[r2SCAN+rVV10] otherwise bare anatase TiO2(001) slab carrying 1.6 adsorbed HCl per nm², in-plane supercell area: 1.28 nm2 (remark: a rebuilt layer, which a real surface needn't reach; the starting surface has a lower form): q_O from Bader analysis before modification, averaged over surface O that will bond to 1 added H = -1.10 e, Q_Bader (mean, after modification) of surface O bonded to 1 added H = -1.13 e, mean O–Ti back-bond length before modification, for back bonds that stay intact, surface O bonded to 1 of the added H = 1.742 angstrom, mean interatomic distance along intact O–Ti back bonds in the modified surface, for surface O binding 1 added H = 1.748 angstrom
[r2SCAN+rVV10] N/Rh(111) with 8.0 N atoms nm⁻² adsorbed on the originally clean surface, in-plane supercell area: 0.75 nm2 (remark: r2SCAN+rVV10's magnetism here may be an artefact): q_Rh from Bader analysis before modification, averaged over surface Rh that will bond to 1 added N = -0.05 e, Q_Bader (mean, after modification) of surface Rh bonded to 1 added N = 0.23 e, mean d(Rh–Rh) of intact back bonds, pre-modification, surface Rh receiving 1 added N = 2.668 angstrom, post-modification average Rh–Rh back-bond distance (unbroken bonds) at surface Rh sites with 1 added N = 2.680 angstrom